Computed values

the reaction CH3C(CH2)CH3* → CH3C(CH)CH3* + H* on Mo(110) was studied in optB88-vdW//rev-vdW-DF2 (remark: the same calculation in rev-vdW-DF2 missed its lab check), where its activation barrier from the adsorbed reactant equals 0.54 eV and its energy of the transition state relative to the gas-phase reactant equals -0.97 eV.
the reaction Mo((CH3)3CNH)((CH3)3CN)(NH3)* → Mo((CH3)3CN)2(NH3)* + H* on Mo/N-terminated β-Mo2N(001) was studied in r²SCAN+rVV10//rev-vdW-DF2 (remark: the same calculation in rev-vdW-DF2 missed its lab check; the program warned about an electronic state; the barrier may be too low, as DFT didn't follow the whole path), where its activation barrier from the adsorbed reactant equals 1.00 eV.